Simulation summary

At the r2SCAN+rVV10 level, AuPbAg₂Cl₆ in P1̄ shows a zz component of the Ag electric-field-gradient tensor in its principal axis system of -7.20 ×10²¹ V/m², a η_Q(Ag) of 0.66, a zz component of the Pb electric-field-gradient tensor in its principal axis system of -14.8 ×10²¹ V/m² and a η_Q(Pb) of 0.25.

At the r2SCAN level, LuTlSiS₄ in P2₁2₁2₁ shows a zz component of the Si electric-field-gradient tensor in its principal axis system of -1.03 ×10²¹ V/m² and a η_Q(Si) of 0.68.

According to r2SCAN, RhFeTi₂ in P4/mmm has a zz component of the Rh electric-field-gradient tensor in its principal axis system of 4.80 ×10²¹ V/m² and a η_Q(Rh) of 0.00.

At the r2SCAN level, Zn₂NiTi₃ in P4mm shows a zz component of the Ni electric-field-gradient tensor in its principal axis system of -0.70 ×10²¹ V/m², a η_Q(Ni) of 0.00, an unsigned quadrupole coupling constant (QCC) of Ni of 2.72 MHz and a highest ν_NQR(Ni) of 1.36 MHz.

At the r2SCAN level, FeTaSc₂ in P4mm shows a zz component of the Ta electric-field-gradient tensor in its principal axis system of 17.8 ×10²¹ V/m², a η_Q(Ta) of 0.00, an unsigned quadrupole coupling constant (QCC) of Ta of 1361 MHz, a highest ν_NQR(Ta) of 292 MHz, a zz component of the Fe electric-field-gradient tensor in its principal axis system of -0.79 ×10²¹ V/m² and a η_Q(Fe) of 0.00.

At the r2SCAN level, InZnSc₃ in Cmcm shows a zz component of the Zn electric-field-gradient tensor in its principal axis system of -1.81 ×10²¹ V/m², a η_Q(Zn) of 0.05, an unsigned quadrupole coupling constant (QCC) of Zn of 5.33 MHz, a highest ν_NQR(Zn) of 1.60 MHz, a zz component of the In electric-field-gradient tensor in its principal axis system of -1.11 ×10²¹ V/m² and a η_Q(In) of 0.29.

According to r2SCAN+rVV10, BiSb₂Te₄ in R3̄m has a zz component of the Bi electric-field-gradient tensor in its principal axis system of 4.07 ×10²¹ V/m², a η_Q(Bi) of 0.00, an unsigned quadrupole coupling constant (QCC) of Bi of 41.6 MHz, a highest ν_NQR(Bi) of 6.93 MHz, a zz component of the Sb electric-field-gradient tensor in its principal axis system of -6.66 ×10²¹ V/m² and a η_Q(Sb) of 0.00.

According to r2SCAN, CuZr₆Se₂ in P6̄2m has a zz component of the Cu electric-field-gradient tensor in its principal axis system of -2.85 ×10²¹ V/m², a η_Q(Cu) of 0.00, an unsigned quadrupole coupling constant (QCC) of Cu of 15.2 MHz, a highest ν_NQR(Cu) of 7.58 MHz, a zz component of the Se electric-field-gradient tensor in its principal axis system of -2.21 ×10²¹ V/m² and a η_Q(Se) of 0.00.

According to r2SCAN, Ta₃C₂ in R3̄m has a zz component of the C electric-field-gradient tensor in its principal axis system of -0.06 ×10²¹ V/m² and a η_Q(C) of 0.00.

According to r2SCAN+rVV10, AuS₂O₆F₂ in P1̄ has a zz component of the S electric-field-gradient tensor in its principal axis system of 8.52 ×10²¹ V/m², a η_Q(S) of 0.51, an unsigned quadrupole coupling constant (QCC) of S of 14.3 MHz, a highest ν_NQR(S) of 7.45 MHz, a zz component of the F electric-field-gradient tensor in its principal axis system of 24.5 ×10²¹ V/m² and a η_Q(F) of 0.01.

At the r2SCAN level, SnGaPd₄Sc₂ in R3̄m shows a zz component of the Sc electric-field-gradient tensor in its principal axis system of 0.57 ×10²¹ V/m², a η_Q(Sc) of 0.00, an unsigned quadrupole coupling constant (QCC) of Sc of 3.02 MHz, a highest ν_NQR(Sc) of 0.647 MHz, a zz component of the Ga electric-field-gradient tensor in its principal axis system of -1.44 ×10²¹ V/m² and a η_Q(Ga) of 0.00.

At the r2SCAN level, Sn₂Ru₃Sc in P3̄m1 shows a zz component of the Sc electric-field-gradient tensor in its principal axis system of 0.08 ×10²¹ V/m², a η_Q(Sc) of 0.00, an unsigned quadrupole coupling constant (QCC) of Sc of 0.420 MHz and a highest ν_NQR(Sc) of 0.090 MHz.